B3 aluminium arsenide, O on the As site paired with O on the As site, charge +2, C2v symmetry, local vibrational mode: the 4th highest of 10 found about its light atoms, shared by the defect's O and O
functional: DFT (r2SCAN)
remark: further local modes may be missing
angle of the motion from a ⟨110⟩ direction (for one of the defect's two O): 1 degrees